First-principles data

tetragonal Ga₂AsP(100) [zincblende (110)] with an orthorhombic Sb₂Se₃(100) overlayer; r2SCAN+rVV10; work of separation 0.39 J/m²; shortest distance across 2.61 Å; interface dipole -0.65 eV